Formula	Symmetry	Case	Method	Remark	Result
triclinic Ag8F28Sc4Zn3Zr	P1, #1	-	r²SCAN	-	bulk modulus 50 GPa
orthorhombic CuSnZr(101) slab	Pnma, #62	-	r²SCAN	-	surface energy per unit area 1.42 J/m²
pyrochlore Er2Hf2O7	-	-	a search for surface states (r2SCAN)	a learned potential puts a cut that couldn't be used 0.32 J/m² lower; 4f levels left out	calculated surface Eg with a semi-local functional 1.56 eV
rock salt BeTe	-	-	HSE	-	volume per atom 18.9 A^3/atom
orthorhombic AsCdPSn	I212121, #24	-	r2SCAN with spin-orbit coupling	-	r²SCAN-calculated overall uniaxial share of spin polarisation at the valence band edge 88 %; spin splitting at the bottom of the conduction band with the r2SCAN meta-GGA 0.000 meV; linear spin-splitting coefficient at the conduction band minimum (r2SCAN) 0.05 eV Å; Rashba contribution to the spin texture at the conduction band edge (r2SCAN) 0.00 %; valley splitting energy at the top of the valence band with the r2SCAN meta-GGA 0.000 meV
L21 Pd2SnY(100) slab	-	-	GGA-PBEsol	-	electron work function 4.08 eV
monoclinic Mg2P2Se6	C2/m, #12	-	HSE	-	calculated smallest direct band-gap energy Eg,dir 2.91 eV
orthorhombic HfN4Ti2	Cmcm, #63	Ge interstitial defect	r²SCAN	-	binding energy of a single interstitial Ge atom -1.57 eV; partial atomic volume of a single added Ge atom 16.1 Å^3; M_tot(host cell + one Ge atom) − M_tot(host cell) 0.00 μ_B